Relaxed structures from a DFT study of Sc(Me-amd)Cp2 adsorbed on Al/Sc-terminated Al3Sc(111) precovered with 10.3 Sc per nm²

They can include metastable forms and reference structures, such as a clean host or a free molecule. Learned potentials proposed many of the starting structures, and made any amorphous part.

A slab (Al84C14H19N2Sc50, net moment 0.2 μB), relaxed in rev-vdW-DF2 with the first 56 atoms held:
169
Lattice="15.3199 0 0 -7.66 13.2674 0 0 0 30" pbc="T T F"
Sc 0 0 6
Al 7.66 0 6
Al 2.736 0.948 6
Al 10.396 0.948 6
Sc 5.471 1.895 6
Al 13.131 1.895 6
Al 0.547 2.843 6
Al 8.207 2.843 6
Al 3.283 3.791 6
Sc 10.943 3.791 6
Al -1.641 4.738 6
Al 6.019 4.738 6
Sc 1.094 5.686 6
Al 8.754 5.686 6
Al -3.83 6.634 6
Al 3.83 6.634 6
Al -1.094 7.581 6
Sc 6.566 7.581 6
Al 1.641 8.529 6
Al 9.301 8.529 6
Sc -3.283 9.477 6
Al 4.377 9.477 6
Al -0.547 10.424 6
Al 7.113 10.424 6
Al -5.471 11.372 6
Sc 2.189 11.372 6
Al -2.736 12.32 6
Al 4.924 12.32 6
Al 6.019 0.316 8.364
Al 13.678 0.316 8.364
Al 1.094 1.264 8.364
Sc 8.754 1.264 8.364
Al 3.83 2.211 8.364
Al 11.49 2.211 8.364
Sc -1.094 3.159 8.364
Al 6.566 3.159 8.364
Al 1.641 4.107 8.364
Al 9.301 4.107 8.364
Sc 4.377 5.054 8.364
Al 12.037 5.054 8.364
Al -0.547 6.002 8.364
Al 7.113 6.002 8.364
Al 2.189 6.95 8.364
Sc 9.848 6.95 8.364
Al -2.736 7.897 8.364
Al 4.924 7.897 8.364
Sc 0 8.845 8.364
Al 7.66 8.845 8.364
Al -4.924 9.793 8.364
Al 2.736 9.793 8.364
Al -2.189 10.74 8.364
Sc 5.471 10.74 8.364
Al 0.547 11.688 8.364
Al 8.207 11.688 8.364
Sc -4.377 12.636 8.364
Al 3.283 12.636 8.364
Al 7.127 1.577 10.74
Al 9.85 2.528 10.715
Al 12.606 3.468 10.728
Al -0.01 4.414 10.744
Al 10.377 5.387 10.71
Al 0.539 7.27 10.741
Al 8.202 7.263 10.748
Al -4.383 8.213 10.734
Sc 3.268 8.208 10.749
Al -1.632 9.173 10.732
Al 6.017 9.155 10.73
Sc 8.764 10.112 10.735
Al 3.856 11.06 10.708
Al 1.656 12.96 10.723
Al 4.376 0.627 10.757
Sc 12.056 0.642 10.763
Al -0.544 1.58 10.787
Sc 2.185 2.531 10.776
Al 4.923 3.482 10.76
Sc 7.653 4.421 10.764
Al 2.733 5.361 10.756
Sc -2.199 6.317 10.755
Al 5.461 6.309 10.75
Al 1.087 10.106 10.753
Al -3.821 11.065 10.759
Sc -1.085 12.011 10.767
Al 6.586 12.017 10.753
Al -6.002 12.957 10.756
Sc 10.932 3.814 12.961
Al -1.037 7.641 13.048
Al 4.399 9.491 13.047
Sc 2.279 11.412 13.005
Al 7.737 0.016 13.146
Al 10.369 0.992 13.066
Sc 5.532 1.877 13.057
Al 8.258 2.809 13.134
Al 0.398 2.857 13.138
Al -1.679 4.693 13.12
Sc 1.062 5.679 13.05
Al 8.761 5.724 13.137
Al 3.814 6.576 13.12
Al 11.383 6.645 13.061
Sc 6.543 7.583 13.077
Al 9.306 8.5 13.104
Sc -3.247 9.44 13.061
Al 7.06 10.418 13.05
Al -5.4 11.374 13.124
Al 5.003 12.283 13.107
Al 2.786 0.951 13.151
Al 3.317 3.809 13.19
Al 5.954 4.746 13.161
Al 1.571 8.574 13.175
Al -0.498 10.442 13.193
Al -2.806 12.323 13.152
Sc -7.58 13.237 13.152
Al 13.098 1.853 13.368
Sc -2.256 6.497 15.36
Sc 8.642 10.143 15.419
Sc 5.447 10.614 15.399
Sc 8.878 1.249 15.514
Sc 1.995 2.575 15.474
Sc 7.644 4.412 15.508
Sc 9.827 7.003 15.491
Sc 3.309 8.234 15.452
Sc -0.204 8.782 15.52
Sc -1.215 12.121 15.522
Sc -4.563 12.706 15.536
Sc 11.666 0.194 15.574
Sc -1.227 3.357 15.631
Sc 4.353 5.117 15.55
Sc 10.994 3.695 15.845
Sc 1.655 11.174 15.835
Sc 5.041 2.039 15.923
Sc 1.14 5.809 15.966
Sc 6.593 7.505 16.04
Sc -3.467 9.663 15.987
Sc 14.604 0.468 16.123
H 9.522 2.729 16.91
H 7.542 0.515 17.075
C 0.631 12.924 17.11
C 2.12 13.104 17.127
N 12.517 3.13 17.336
N 12.88 0.729 17.529
C 13.54 2.075 17.58
H -1.645 4.898 17.836
H 11.906 5.098 17.832
C 0.282 11.736 17.846
C 2.57 11.977 17.927
C 12.719 4.383 18.093
Sc 10.864 1.683 18.168
H -0.724 11.451 18.164
H 3.596 11.769 18.211
H 6.912 12.77 18.182
C 1.49 11.151 18.318
H 5.324 12.057 18.387
C 5.839 13.023 18.442
H -0.335 3.298 18.63
H -0.015 1.592 18.762
C -0.836 2.327 18.754
H 1.563 10.237 18.906
H 12.697 4.245 19.187
H 8.138 2.756 19.374
H 13.53 0.089 19.492
H -1.309 2.308 19.754
C 9.081 2.39 19.774
H 10.297 4.26 19.926
H 8.732 0.189 19.952
C 9.392 1.044 20.079
C 10.226 3.182 20.052
C 10.732 0.996 20.548
C 11.242 2.321 20.542
H 11.259 0.103 20.88
H 12.228 2.626 20.886

A slab (Al84C14H19N2Sc50), relaxed in rev-vdW-DF2 with the first 56 atoms held:
169
Lattice="15.3199 0 0 -7.66 13.2674 0 0 0 30" pbc="T T F"
Sc 0 0 6
Al 7.66 0 6
Al 2.736 0.948 6
Al 10.396 0.948 6
Sc 5.471 1.895 6
Al 13.131 1.895 6
Al 0.547 2.843 6
Al 8.207 2.843 6
Al 3.283 3.791 6
Sc 10.943 3.791 6
Al -1.641 4.738 6
Al 6.019 4.738 6
Sc 1.094 5.686 6
Al 8.754 5.686 6
Al -3.83 6.634 6
Al 3.83 6.634 6
Al -1.094 7.581 6
Sc 6.566 7.581 6
Al 1.641 8.529 6
Al 9.301 8.529 6
Sc -3.283 9.477 6
Al 4.377 9.477 6
Al -0.547 10.424 6
Al 7.113 10.424 6
Al -5.471 11.372 6
Sc 2.189 11.372 6
Al -2.736 12.32 6
Al 4.924 12.32 6
Al 6.019 0.316 8.364
Al 13.678 0.316 8.364
Al 1.094 1.264 8.364
Sc 8.754 1.264 8.364
Al 3.83 2.211 8.364
Al 11.49 2.211 8.364
Sc -1.094 3.159 8.364
Al 6.566 3.159 8.364
Al 1.641 4.107 8.364
Al 9.301 4.107 8.364
Sc 4.377 5.054 8.364
Al 12.037 5.054 8.364
Al -0.547 6.002 8.364
Al 7.113 6.002 8.364
Al 2.189 6.95 8.364
Sc 9.848 6.95 8.364
Al -2.736 7.897 8.364
Al 4.924 7.897 8.364
Sc 0 8.845 8.364
Al 7.66 8.845 8.364
Al -4.924 9.793 8.364
Al 2.736 9.793 8.364
Al -2.189 10.74 8.364
Sc 5.471 10.74 8.364
Al 0.547 11.688 8.364
Al 8.207 11.688 8.364
Sc -4.377 12.636 8.364
Al 3.283 12.636 8.364
Al -0.564 1.586 10.738
Al 9.843 2.519 10.743
Al 4.944 3.464 10.749
Al -0.026 4.411 10.699
Sc 7.67 4.43 10.749
Al 2.75 5.377 10.698
Al 10.398 5.38 10.745
Al 5.464 6.316 10.74
Al 0.535 7.279 10.733
Al -4.383 8.191 10.739
Al -1.628 9.15 10.741
Al 6.022 9.171 10.736
Al 1.096 10.103 10.747
Al -3.83 11.064 10.729
Sc -1.087 11.993 10.744
Al 6.561 12.006 10.743
Al -6.016 12.947 10.725
Al 4.399 0.641 10.763
Sc 12.034 0.637 10.765
Al 7.103 1.582 10.776
Sc 2.186 2.527 10.762
Al 12.591 3.475 10.775
Sc -2.188 6.318 10.782
Al 8.222 7.264 10.754
Sc 3.28 8.22 10.755
Sc 8.762 10.101 10.751
Al 3.83 11.063 10.75
Al 1.643 12.957 10.765
Sc 1.071 5.63 12.94
Sc 0.007 0.011 13.046
Al 0.427 2.861 13.039
Al 3.36 3.907 12.992
Sc 6.557 7.607 13.03
Sc -3.292 9.455 13.004
Al 7.712 0.032 13.106
Al 2.77 0.838 13.059
Al 8.217 2.789 13.086
Sc 10.888 3.802 13.051
Al 5.952 4.804 13.091
Al 1.579 8.492 13.138
Al 4.447 9.545 13.09
Al -0.556 10.381 13.122
Al 7.092 10.44 13.12
Sc 2.19 11.332 13.097
Al -5.432 11.388 13.087
Al -2.772 12.303 13.094
Al 4.943 12.299 13.137
Al 10.37 0.945 13.169
Sc 5.463 1.924 13.246
Al 13.153 1.976 13.245
Al 8.767 5.742 13.159
Al 3.814 6.631 13.158
Al 11.486 6.619 13.194
Al -1.066 7.595 13.231
Al 9.324 8.451 13.171
Al -1.673 4.725 13.256
Sc 2.228 2.608 15.168
Sc 7.537 4.351 15.404
Sc -4.361 12.572 15.445
Sc 12.091 0.609 15.535
Sc 8.721 1.312 15.494
Sc 4.289 5.027 15.521
Sc 3.355 8.382 15.459
Sc 0.101 9.026 15.543
Sc 8.804 10.142 15.476
Sc 5.526 10.775 15.518
Sc -1.11 12.116 15.463
Sc 9.949 6.836 15.643
Sc -0.728 3.257 15.758
Sc 1.315 5.862 15.759
Sc -2.204 6.347 15.774
Sc 6.603 7.53 15.941
Sc -3.173 9.626 15.86
Sc 0.121 0.213 15.983
Sc 11.32 3.833 15.988
Sc 2.224 11.54 16.059
Sc 4.925 1.904 16.346
C 2.434 4.133 17.029
C 1.056 2.106 17.212
C 2.555 2.603 17.294
C 0.897 4.444 17.314
C 11.436 5.751 17.561
H 3.153 4.663 17.698
H 9.295 6.247 17.747
H 10.378 7.689 17.701
H 0.968 1.166 17.811
C 0.21 3.225 17.832
H 0.721 5.376 17.921
N -2.508 6.237 17.883
N 11.354 4.333 18.004
H 9.229 3.983 18.066
C 10.303 6.629 18.066
H -2.82 8.358 18.181
H 2.987 2.381 18.287
Sc -1.895 4.245 18.643
C 10.144 3.875 18.688
C -2.391 7.458 18.682
H -1.325 7.679 18.844
H 10.248 2.803 18.91
H 0.214 3.122 18.93
H 10.233 6.719 19.163
H 9.96 4.411 19.637
H -2.887 7.387 19.667
H -1.067 1.963 20.727
H 11.672 2.704 20.807
C -1.434 2.985 20.792
C 12.526 3.377 20.83
C -0.64 4.16 20.853
H 0.448 4.204 20.858
C 12.478 4.791 20.912
C -1.51 5.274 20.922
H 11.577 5.399 20.963
H -1.202 6.315 20.995

A slab (Al84C14H19N2Sc50), relaxed in rev-vdW-DF2 with the first 56 atoms held:
169
Lattice="15.3199 0 0 -7.66 13.2674 0 0 0 30" pbc="T T F"
Sc 0 0 6
Al 7.66 0 6
Al 2.736 0.948 6
Al 10.396 0.948 6
Sc 5.471 1.895 6
Al 13.131 1.895 6
Al 0.547 2.843 6
Al 8.207 2.843 6
Al 3.283 3.791 6
Sc 10.943 3.791 6
Al -1.641 4.738 6
Al 6.019 4.738 6
Sc 1.094 5.686 6
Al 8.754 5.686 6
Al -3.83 6.634 6
Al 3.83 6.634 6
Al -1.094 7.581 6
Sc 6.566 7.581 6
Al 1.641 8.529 6
Al 9.301 8.529 6
Sc -3.283 9.477 6
Al 4.377 9.477 6
Al -0.547 10.424 6
Al 7.113 10.424 6
Al -5.471 11.372 6
Sc 2.189 11.372 6
Al -2.736 12.32 6
Al 4.924 12.32 6
Al 6.019 0.316 8.364
Al 13.678 0.316 8.364
Al 1.094 1.264 8.364
Sc 8.754 1.264 8.364
Al 3.83 2.211 8.364
Al 11.49 2.211 8.364
Sc -1.094 3.159 8.364
Al 6.566 3.159 8.364
Al 1.641 4.107 8.364
Al 9.301 4.107 8.364
Sc 4.377 5.054 8.364
Al 12.037 5.054 8.364
Al -0.547 6.002 8.364
Al 7.113 6.002 8.364
Al 2.189 6.95 8.364
Sc 9.848 6.95 8.364
Al -2.736 7.897 8.364
Al 4.924 7.897 8.364
Sc 0 8.845 8.364
Al 7.66 8.845 8.364
Al -4.924 9.793 8.364
Al 2.736 9.793 8.364
Al -2.189 10.74 8.364
Sc 5.471 10.74 8.364
Al 0.547 11.688 8.364
Al 8.207 11.688 8.364
Sc -4.377 12.636 8.364
Al 3.283 12.636 8.364
Sc 12.041 0.629 10.749
Al -0.55 1.59 10.737
Al 7.096 1.584 10.726
Al 9.84 2.529 10.718
Al 12.591 3.472 10.746
Sc 7.655 4.439 10.736
Al -4.38 8.208 10.745
Sc 3.286 8.216 10.746
Al 6.019 9.17 10.74
Al 1.083 10.098 10.736
Al 3.839 11.056 10.736
Sc -1.098 11.993 10.745
Al 6.567 12 10.74
Al 1.642 12.944 10.714
Al -5.997 12.954 10.745
Al 4.378 0.625 10.757
Sc 2.187 2.528 10.761
Al 4.928 3.472 10.754
Al -0.007 4.428 10.757
Al 2.738 5.367 10.75
Al 10.387 5.379 10.754
Sc -2.195 6.316 10.761
Al 5.473 6.318 10.75
Al 0.549 7.263 10.755
Al 8.21 7.271 10.757
Al -1.645 9.156 10.758
Sc 8.761 10.115 10.755
Al -3.828 11.057 10.768
Sc 0.014 0.012 13.023
Al 7.706 0.04 13.021
Al 10.331 0.944 13.049
Al 8.196 2.838 13.041
Sc 10.915 3.741 13.044
Sc 2.181 11.384 13.033
Al 2.763 0.91 13.131
Sc 5.495 1.858 13.122
Al 13.162 1.929 13.131
Al 0.451 2.864 13.098
Al 3.344 3.83 13.102
Al 5.985 4.749 13.143
Sc 1.108 5.683 13.103
Al 3.86 6.582 13.082
Al 11.424 6.59 13.136
Al -1.033 7.636 13.1
Sc 6.551 7.612 13.081
Al 9.299 8.476 13.101
Al 1.605 8.551 13.102
Sc -3.308 9.424 13.108
Al 4.406 9.541 13.103
Al 7.076 10.456 13.106
Al -5.409 11.439 13.141
Al 4.951 12.272 13.135
Al -1.662 4.71 13.166
Al 8.773 5.723 13.183
Al -0.547 10.399 13.164
Al -2.743 12.285 13.166
Sc 11.939 0.621 15.433
Sc 8.691 1.324 15.355
Sc 2.109 2.631 15.404
Sc 3.329 8.161 15.428
Sc 8.773 10.109 15.438
Sc -1.115 3.171 15.537
Sc 7.661 4.352 15.525
Sc 4.337 5.097 15.496
Sc -2.161 6.486 15.469
Sc 9.909 7.077 15.534
Sc 0.065 8.836 15.491
Sc 5.523 10.677 15.503
Sc -0.873 12.161 15.532
Sc -4.276 12.73 15.568
Sc 15.238 0.012 15.917
Sc 11.078 4.086 15.928
Sc 6.652 7.495 16.04
Sc 2.269 11.362 16.016
Sc 1.029 5.697 16.078
Sc -3.073 9.921 16.064
Sc 5.322 1.921 16.157
H 7.464 2.467 16.703
H 10.298 1.355 16.862
C 0.912 13.009 16.929
C 10.006 0.229 16.983
N -2.535 11.984 17.082
C 4.521 0.008 17.488
H -5.122 12.342 17.683
H 4.01 2.573 17.931
H -1.81 10.134 17.915
C 0.87 11.975 17.967
C 3.064 12.701 17.951
N 5.442 0.953 18.125
C -2.493 10.988 18.181
H -0.005 11.385 18.24
C -4.447 13.042 18.248
H 4.09 12.875 18.279
H 2.629 0.688 18.413
Sc 7.574 1.204 18.39
H -3.492 10.559 18.448
C 2.179 11.746 18.493
C 4.694 2.079 18.696
H 9.555 3.629 19.042
H 5.371 2.862 19.052
H -2.067 11.401 19.111
H 2.443 10.985 19.226
H -4.303 12.54 19.224
H 4.023 1.784 19.519
C 8.979 2.891 19.598
H 10.401 1.182 19.819
H 7.043 3.959 19.911
C 9.425 1.615 20.018
C 7.645 3.063 20.057
C 8.364 0.987 20.722
C 7.266 1.888 20.756
H 6.306 1.705 21.234
H 0.737 13.265 21.173

A slab (Al84C14H19N2Sc50, net moment 0.2 μB), relaxed in rev-vdW-DF2 with the first 56 atoms held:
169
Lattice="15.3199 0 0 -7.66 13.2674 0 0 0 30" pbc="T T F"
Sc 0 0 6
Al 7.66 0 6
Al 2.736 0.948 6
Al 10.396 0.948 6
Sc 5.471 1.895 6
Al 13.131 1.895 6
Al 0.547 2.843 6
Al 8.207 2.843 6
Al 3.283 3.791 6
Sc 10.943 3.791 6
Al -1.641 4.738 6
Al 6.019 4.738 6
Sc 1.094 5.686 6
Al 8.754 5.686 6
Al -3.83 6.634 6
Al 3.83 6.634 6
Al -1.094 7.581 6
Sc 6.566 7.581 6
Al 1.641 8.529 6
Al 9.301 8.529 6
Sc -3.283 9.477 6
Al 4.377 9.477 6
Al -0.547 10.424 6
Al 7.113 10.424 6
Al -5.471 11.372 6
Sc 2.189 11.372 6
Al -2.736 12.32 6
Al 4.924 12.32 6
Al 6.019 0.316 8.364
Al 13.678 0.316 8.364
Al 1.094 1.264 8.364
Sc 8.754 1.264 8.364
Al 3.83 2.211 8.364
Al 11.49 2.211 8.364
Sc -1.094 3.159 8.364
Al 6.566 3.159 8.364
Al 1.641 4.107 8.364
Al 9.301 4.107 8.364
Sc 4.377 5.054 8.364
Al 12.037 5.054 8.364
Al -0.547 6.002 8.364
Al 7.113 6.002 8.364
Al 2.189 6.95 8.364
Sc 9.848 6.95 8.364
Al -2.736 7.897 8.364
Al 4.924 7.897 8.364
Sc 0 8.845 8.364
Al 7.66 8.845 8.364
Al -4.924 9.793 8.364
Al 2.736 9.793 8.364
Al -2.189 10.74 8.364
Sc 5.471 10.74 8.364
Al 0.547 11.688 8.364
Al 8.207 11.688 8.364
Sc -4.377 12.636 8.364
Al 3.283 12.636 8.364
Al 4.376 0.625 10.747
Al -0.558 1.598 10.733
Al 7.12 1.584 10.739
Al 9.851 2.526 10.749
Al 12.587 3.476 10.74
Al 0.004 4.419 10.748
Sc 7.66 4.422 10.744
Al 2.739 5.362 10.739
Al 10.395 5.385 10.727
Al 8.205 7.271 10.748
Sc 3.284 8.214 10.749
Al 6.022 9.166 10.738
Al 1.084 10.093 10.726
Sc 8.753 10.12 10.743
Al 3.837 11.059 10.738
Sc -1.088 12.004 10.745
Al 6.552 12.004 10.729
Al -6.001 12.952 10.744
Al 1.647 12.964 10.732
Sc 12.033 0.633 10.757
Sc 2.188 2.521 10.751
Al 4.924 3.474 10.756
Sc -2.183 6.322 10.77
Al 5.469 6.318 10.751
Al 0.543 7.269 10.761
Al -4.37 8.228 10.757
Al -1.645 9.158 10.773
Al -3.832 11.055 10.757
Sc 15.277 0.025 13
Sc 2.165 11.357 13.006
Al 7.728 0.05 13.063
Al 2.734 0.899 13.138
Sc 5.492 1.873 13.085
Al 8.25 2.798 13.109
Al 3.331 3.811 13.112
Sc 10.952 3.835 13.053
Al -1.595 4.649 13.099
Al 5.965 4.747 13.119
Sc 1.107 5.658 13.077
Al 8.757 5.723 13.09
Al 3.851 6.576 13.091
Al 11.419 6.668 13.081
Sc 6.548 7.611 13.092
Al 1.609 8.516 13.109
Al 9.3 8.467 13.082
Al 4.417 9.555 13.094
Al -0.541 10.372 13.091
Al 7.092 10.464 13.108
Al -5.471 11.443 13.144
Al -2.79 12.332 13.076
Al 10.395 0.955 13.215
Al 13.129 1.932 13.164
Al 0.488 2.832 13.151
Al -1.054 7.614 13.22
Sc -3.309 9.493 13.182
Al 4.91 12.286 13.179
Sc 7.651 4.419 15.447
Sc -2.296 6.159 15.391
Sc 3.407 8.234 15.425
Sc 8.84 10.008 15.446
Sc -1.064 12.086 15.397
Sc 8.647 1.237 15.498
Sc 2.237 2.547 15.465
Sc 4.337 5.079 15.503
Sc 9.814 6.888 15.466
Sc 0.152 8.999 15.519
Sc 5.583 10.652 15.517
Sc -4.262 12.608 15.504
Sc 12.188 0.625 15.63
Sc -1.184 3.116 15.707
Sc -7.386 13.066 15.817
Sc 2.413 11.485 15.869
Sc 5.446 1.966 16.047
Sc 11.027 3.517 16.035
Sc 0.848 6.007 16.047
Sc 6.623 7.503 16.064
Sc -2.905 9.181 16.219
C -1.047 6.429 17.338
C -0.043 7.597 17.374
C 12.562 2.282 17.549
C -2.397 7.129 17.529
H 13.203 0.167 17.597
C -0.874 8.864 17.61
H 11.429 0.408 17.764
N -1.435 2.91 17.828
H -3.33 6.565 17.773
C 12.425 0.852 18.037
N 11.484 3.19 18.038
H 0.775 7.436 18.119
C -2.223 8.485 18.106
H -0.165 1.2 18.216
H -0.689 5.722 18.162
H -0.355 9.671 18.152
H 9.842 1.828 18.358
Sc -2.41 4.736 18.606
C -0.487 2.167 18.665
H 0.428 2.767 18.778
C 10.407 2.635 18.867
H 12.517 0.712 19.126
H 9.685 3.435 19.085
H -2.57 8.757 19.111
H -0.877 1.938 19.674
H 10.775 2.23 19.827
H -0.838 6.78 20.43
H -3.516 7.043 20.47
C -1.554 5.976 20.59
C -2.965 6.115 20.608
H -0.249 4.176 20.837
C -1.247 4.606 20.796
C 11.789 4.835 20.828
C 12.851 3.9 20.939
H 10.728 4.614 20.906
H 12.746 2.831 21.118

A slab (Al84C14H19N2Sc50), relaxed in rev-vdW-DF2 with the first 56 atoms held:
169
Lattice="15.3199 0 0 -7.66 13.2674 0 0 0 30" pbc="T T F"
Sc 0 0 6
Al 7.66 0 6
Al 2.736 0.948 6
Al 10.396 0.948 6
Sc 5.471 1.895 6
Al 13.131 1.895 6
Al 0.547 2.843 6
Al 8.207 2.843 6
Al 3.283 3.791 6
Sc 10.943 3.791 6
Al -1.641 4.738 6
Al 6.019 4.738 6
Sc 1.094 5.686 6
Al 8.754 5.686 6
Al -3.83 6.634 6
Al 3.83 6.634 6
Al -1.094 7.581 6
Sc 6.566 7.581 6
Al 1.641 8.529 6
Al 9.301 8.529 6
Sc -3.283 9.477 6
Al 4.377 9.477 6
Al -0.547 10.424 6
Al 7.113 10.424 6
Al -5.471 11.372 6
Sc 2.189 11.372 6
Al -2.736 12.32 6
Al 4.924 12.32 6
Al 6.019 0.316 8.364
Al 13.678 0.316 8.364
Al 1.094 1.264 8.364
Sc 8.754 1.264 8.364
Al 3.83 2.211 8.364
Al 11.49 2.211 8.364
Sc -1.094 3.159 8.364
Al 6.566 3.159 8.364
Al 1.641 4.107 8.364
Al 9.301 4.107 8.364
Sc 4.377 5.054 8.364
Al 12.037 5.054 8.364
Al -0.547 6.002 8.364
Al 7.113 6.002 8.364
Al 2.189 6.95 8.364
Sc 9.848 6.95 8.364
Al -2.736 7.897 8.364
Al 4.924 7.897 8.364
Sc 0 8.845 8.364
Al 7.66 8.845 8.364
Al -4.924 9.793 8.364
Al 2.736 9.793 8.364
Al -2.189 10.74 8.364
Sc 5.471 10.74 8.364
Al 0.547 11.688 8.364
Al 8.207 11.688 8.364
Sc -4.377 12.636 8.364
Al 3.283 12.636 8.364
Sc 12.044 0.635 10.741
Al -0.553 1.588 10.734
Sc 2.187 2.522 10.747
Al 9.85 2.529 10.743
Al 0.005 4.421 10.747
Sc 7.665 4.431 10.736
Al 2.743 5.363 10.744
Al 10.397 5.378 10.75
Sc -2.189 6.32 10.747
Al 5.467 6.31 10.734
Al 8.218 7.273 10.74
Sc 3.29 8.211 10.748
Al -1.641 9.152 10.744
Al 6.016 9.183 10.749
Al 1.098 10.096 10.736
Al -3.84 11.063 10.745
Sc -1.095 11.994 10.728
Al 6.553 11.994 10.737
Al 1.647 12.949 10.727
Al 4.381 0.642 10.764
Al 7.101 1.585 10.751
Al 4.933 3.456 10.773
Al 12.582 3.479 10.751
Al 0.551 7.263 10.752
Al -4.384 8.218 10.755
Sc 8.749 10.119 10.77
Al 3.831 11.056 10.754
Al -6.003 12.951 10.761
Al 7.712 0.027 13.018
Sc 6.559 7.588 13.021
Al -2.794 12.325 13.047
Sc 7.592 13.266 13.027
Al 10.393 0.945 13.095
Al 13.148 1.946 13.139
Al 0.515 2.831 13.108
Al 8.232 2.819 13.066
Al 3.345 3.833 13.086
Sc 10.941 3.809 13.112
Al -1.613 4.695 13.094
Al 5.98 4.755 13.108
Sc 1.113 5.665 13.091
Al 8.776 5.732 13.117
Al 3.857 6.593 13.09
Al 11.443 6.661 13.119
Al -1.061 7.611 13.125
Al 1.587 8.522 13.104
Al 9.304 8.487 13.14
Sc -3.294 9.494 13.083
Al 4.424 9.536 13.143
Al -0.533 10.346 13.065
Sc 2.168 11.356 13.077
Al 4.893 12.296 13.145
Al 2.714 0.901 13.165
Sc 5.494 1.874 13.241
Al 7.062 10.434 13.177
Al -5.457 11.451 13.164
Sc 8.723 1.233 15.334
Sc -1.082 11.997 15.344
Sc 3.288 8.21 15.425
Sc 2.282 2.621 15.458
Sc -1.015 3.226 15.467
Sc 7.649 4.389 15.481
Sc 4.358 5.099 15.488
Sc -2.182 6.287 15.458
Sc 9.867 6.923 15.519
Sc 0.007 8.884 15.491
Sc 8.838 10.124 15.496
Sc -4.156 12.657 15.514
Sc 12.05 0.671 15.595
Sc 5.467 10.841 15.613
Sc 0.521 0.031 15.83
Sc 6.622 7.668 15.913
Sc -3.228 9.431 16.045
Sc 10.592 3.559 16.114
Sc 1.067 5.757 16.064
Sc 2.403 11.592 16.076
Sc 5.716 2.047 16.383
H 14.035 1.15 16.718
C 8.493 2.74 17.169
H 8.395 0.379 17.294
C 7.926 1.377 17.523
C 4.306 12.262 17.526
C 7.331 3.586 17.65
H 6.34 11.38 17.624
N 12.267 0.415 17.738
C 13.6 0.892 17.787
H 9.536 2.992 17.795
H 7.452 4.683 17.772
H 5.001 10.238 17.97
N 2.919 12.116 18.033
C 5.321 11.296 18.102
H 14.348 0.193 18.219
H 13.661 1.855 18.317
H 2.648 10.005 18.421
Sc 10.353 1.061 18.478
C 6.845 1.491 18.478
C 6.501 2.84 18.57
C 2.613 10.994 18.93
H 6.378 0.656 18.999
H 5.721 3.269 19.197
H 5.522 11.442 19.179
H 1.589 11.12 19.312
H 3.297 10.938 19.794
H 11.335 3.639 20.03
C 10.913 2.669 20.288
H 8.707 3.06 20.256
C 9.531 2.369 20.418
H 12.728 1.389 20.571
C 11.644 1.487 20.572
C 9.411 1.003 20.776
H 8.478 0.469 20.947
C 10.717 0.459 20.873
H 3.305 12.704 21.147
